formula	space group	case	functional	remark	result
Hf3Ti3VN7	R3m	-	DFT (PBEsol)	-	E_f -1.75 eV/atom
TaW3S7Te	P3m1	neutral S interstitial (S_{i}), 36-atom cell, chemical potentials of the pure elements	r2SCAN+D3(BJ)	doubtful: the cells may differ in a second way, such as a distortion that only some of them made, so their differences needn't come from the stated change	ΔE_f -0.14 eV
NaLiNb2Se4	P-3m1	-	DFT (PBEsol)	-	K_0 72 GPa
rocksalt InAs	-	Bi incorporated on the As sublattice (Bi_{As}), 1 of 16 replaced	r2SCAN meta-GGA	-	unit cell dimension a 5.727 Å; average distance from the dopant site to its 6 nearest neighbors 3.021 Å; volumetric strain based on volume per atom 2.274 %
LaPdNi3B	P6/mmm	-	DFT (PBEsol)	-	density of states N(E) averaged over approximately E_F ± 0.4 eV 0.452 states/eV per atom
Ti4IrAu	P4/mmm	(110) surface, 6.4 Å film	r2SCAN+SOC	-	density of states N(E) averaged over approximately E_F ± 0.2 eV 1.196 states/eV per atom
Si4C	R-3m	(11-20) surface, 7.0 Å film	AM05	doubtful: it includes the strain energy of another functional's geometry	surface energy 1.04 J m⁻²
Sr3PdP4	Immm	-	DFT (PBEsol)	-	E_f -0.97 eV/atom